{"formula": "hafnium(IV) oxide", "case": "O knock-on, monoclinic baddeleyite structure, axes a < b < c, β = 99°, bonded to 3 Hf, 192-atom cell at 0 K, kicked about 3° off the line of one of its bonds, away from that neighbour, 33° from pointing at a bonded neighbour, 112° from the c axis, on a line that passes 1.0 Å from the O atom 2.3 Å ahead, one trajectory after a recoil of 29.7 eV", "xc": "r²SCAN molecular dynamics", "kinetic energy of the primary knock-on atom at 28.08 fs [eV]": 4.82, "kinetic energy of the primary knock-on atom at 41.54 fs [eV]": 1.84, "kinetic energy of the primary knock-on atom at 63.54 fs [eV]": 0.09, "kinetic energy of the primary knock-on atom at 93.88 fs [eV]": 0.14, "kinetic energy of the primary knock-on atom at 139.16 fs [eV]": 0.13, "kinetic energy of the primary knock-on atom at 207.87 fs [eV]": 0.09}
{"formula": "reactant complex of the gas-phase oxidative addition Ru(PhEt) + CH3CH2I → Ru(C2H5)(PhEt)I", "case": "triplet; PhEt: ethylbenzene", "xc": "PW6B95-D3(BJ)//ωB97X-D3(BJ) (ωB97X-V for some structures)", "remark": "not checked against measurements", "ΔH(298 K) relative to separated reactants [kJ/mol]": -91.4}
{"formula": "an isolated pair of neutral Br and Ba atoms", "case": "lowest electronic state found, head-on collision, by centre-of-mass energy", "xc": "scalar-relativistic r²SCAN", "remark": "not checked against measurements", "minimum approach distance at an energy of 1 eV [Å]": 2.073, "minimum approach distance at an energy of 3 eV [Å]": 1.995, "minimum approach distance at an energy of 10 eV [Å]": 1.818, "minimum approach distance at an energy of 30 eV [Å]": 1.568, "minimum approach distance at an energy of 100 eV [Å]": 1.240, "minimum approach distance at an energy of 300 eV [Å]": 0.949}
{"formula": "TiN(100) (clean surface)", "case": "tricarbonyl(trimethylenemethane)ruthenium adsorbed on a full inhibitor layer of pyridine (bound by pyridine → C5H4N* + ½ H2; 4.5 per nm²), less one molecule per cell,, surface cell area 1.78 nm²", "xc": "optB88-vdW//r²SCAN+rVV10", "remark": "not checked against measurements", "molecular adsorption energy, E(surface + molecule) − E(surface) − E(molecule) [eV]": -0.60}
{"formula": "face-centered cubic iridium", "case": "diffusion of interstitial He, path: the lowest for long-range travel", "xc": "r2SCAN meta-GGA", "diffusion energy barrier [eV]": 0.16}
{"formula": "O-vacancy defect near the interface of an amorphous Al2O3 film on amorphous InGaZn4O7", "case": "interface 2, depth 0.2 Å into a-InGaZn4O7, CN(Al) = 1, CN(In) = 1, CN(Zn) = 1", "xc": "HSE06 hybrid DFT", "remark": "one site in one model; this method missed its lab check", "isotropic 115In hyperfine splitting constant of the atom bearing the most spin density, in the +1 charge state [MHz]": 3659.6}
{"formula": "MoO2F* → MoO2* + F* on Mo(110) precovered with 16.9 Si/nm²", "case": "supercell area of 1.12 nm²", "xc": "harmonic transition-state theory on r²SCAN+rVV10//rev-vdW-DF2", "remark": "the same calculation in rev-vdW-DF2 missed its lab check on clean surfaces' barriers; the surface itself rearranges; the layer rearranges into a higher form than its reference, and a lower one may exist; an adsorbed state may be short-lived; the barrier may be too high, as the path starts above the reactants' lowest state", "200 °C forward rate constant, log10(k/s⁻¹)": 3.8, "300 °C forward rate constant, log10(k/s⁻¹)": 5.4, "400 °C forward rate constant, log10(k/s⁻¹)": 6.6}
{"formula": "Cl_Se in freestanding 1L WSe2 (2H phase, biaxial strain ε = +2%)", "xc": "HSE06 hybrid DFT", "remark": "depends on the cell's size; such values missed their lab check", "(+/0) level relative to the valence band maximum [eV]": 1.26, "(+/0) level's depth below the conduction band minimum [eV]": 0.53, "(+1/0) charge transition level relative to the vacuum level [eV]": -4.30}
{"formula": "F atom elimination from BHFCl upon gas-phase electron capture to leave the BHCl⁻ anion", "xc": "PBE0-D3(BJ)//ωB97X-D3(BJ)", "remark": "not checked against measurements", "thermochemical onset at 0 K [eV]": 6.53}
{"formula": "In-Ga-Zn oxide (amorphous, 1:1:2 metal atomic ratio)", "case": "O atom (bonded to 2 In and 2 Zn; 2.85 Å from the defect) at interstitial H (charge -1; as a hydroxyl; nearest metals Zn at 2.5 Å, Zn at 2.6 Å, Ga at 2.9 Å, In at 3.4 Å and Ga at 3.5 Å)", "xc": "r2SCAN meta-GGA", "remark": "not checked against measurements; a learned potential made the glass; metals trap two of the electrons, and in HSE06 such forms are almost never as stable as charge +1; without the cell's charged background, about 0.2 eV higher per unit of positive charge; with the core hole its sign may differ", "initial-state O 1s binding energy relative to the average for oxygen in the defect-free film [eV]": 0.06, "change in the atom's initial-state O 1s binding energy on introducing the defect [eV]": -0.05}
{"formula": "two-atom system of uncharged Re and Hg in free space", "case": "pair energy minus the sum of the isolated-atom energies, lowest state found", "xc": "scalar-relativistic r²SCAN", "remark": "not checked against measurements; lacks spin-orbit coupling, which matters here", "interaction energy at a separation of 2 Å [eV]": 5.194, "interaction energy at a separation of 2.2 Å [eV]": 2.000, "interaction energy at a separation of 2.4 Å [eV]": 0.617, "interaction energy at a separation of 2.6 Å [eV]": 0.063, "interaction energy at a separation of 2.8 Å [eV]": -0.133}
{"formula": "Sc-substituted wurtzite GaN (25% of all cation sites) with substitution limited to every second c-plane cation layer", "case": "homogeneous ferroelectric switching via the layered hexagonal (h-BN-like) state, Ga36Sc12N48 supercell, zero external stress", "xc": "GGA-PBEsol", "remark": "the same calculation in r2SCAN+rVV10 missed its lab check; real films switch at far lower fields", "homogeneous-switching coercive field from the path's steepest slope, forward [MV/cm]": 28.3, "backward intrinsic coercive field (maximum-slope estimate from the switching path) [MV/cm]": 28.4}
{"formula": "H interstitial in amorphous Ga-Zn-O (Ga:Zn = 1:2)", "case": "in charge state +1, bonded as H–O(Ga)(Zn)2 with O–Ga 1.85 Å and O–Zn 2.00, 2.32 Å, next O 1.6 Å from H", "xc": "r2SCAN meta-GGA", "remark": "a learned potential made the glass; this method's wavenumbers just missed their lab check", "calculated harmonic O-H stretch frequency [cm^-1]": 2992, "d_O-H [Å]": 1.002, "Bader atomic charge of H [e]": 0.64}
{"formula": "B-diniobium pentoxide", "case": "Mo-for-Nb substitution, using elemental reference phases for the atomic chemical potentials", "xc": "HSE06 hybrid DFT", "remark": "a hybrid suits this metal reservoir poorly; not checked against measurements", "formation energy with the Fermi level at midgap [eV]": 2.38, "preferred defect charge q with the electron chemical potential at mid-gap [e]": 1, "energy of formation for net charge +1 with the electron chemical potential at the VBM [eV]": 0.30, "energy of formation for net charge 0 with the electron chemical potential at the VBM [eV]": 3.23, "energy of formation for net charge -1 with the electron chemical potential at the VBM [eV]": 6.72, "energy of formation for net charge -2 with the electron chemical potential at the VBM [eV]": 10.20}
{"formula": "two-atom system of uncharged Na and Ti in free space", "case": "pair energy minus the sum of the isolated-atom energies, lowest state found", "xc": "scalar-relativistic CCSD(T)", "remark": "not checked against measurements; less sure, as one determinant describes the pair poorly", "interaction energy at a separation of 1.8 Å [eV]": 2.895, "interaction energy at a separation of 2 Å [eV]": 1.557, "interaction energy at a separation of 2.2 Å [eV]": 0.794, "interaction energy at a separation of 2.4 Å [eV]": 0.346, "interaction energy at a separation of 2.6 Å [eV]": 0.110}
{"formula": "SiH2(NHtBu)2 adsorbed on hydroxylated bixbyite Y2O3(111), with 3.1 bridging OH per nm²", "case": "associative (non-dissociative) adsorption at 0.52 nm⁻²", "xc": "ωB97M-V//r²SCAN+rVV10", "remark": "not checked against measurements", "adsorption energy E_ads (negative = exothermic) [eV]": -2.21}